Simulation summary

Formula, Space group, System, Theory, Remark, ¹³C Fermi contact term a [MHz], ¹³C anisotropic hyperfine parameter b (A∥ = a + 2b) [MHz]
4H-SiC, P63mc, "Ti on Si's site next to interstitial C, 4H polytype, charge +1, spin 1/2, on the quasi-cubic site of Si, about Cs symmetry, nucleus: C with 3 Si at 1.84 to 1.86 Å and 1 Ti at 2.02 Å, 2.89 Å from the atom with the most spin", r2SCAN on HSE06 geometries, this charge is never the stable one; in a test radical the isotropic part was over 25% off the all-electron value, 10.9, 5.81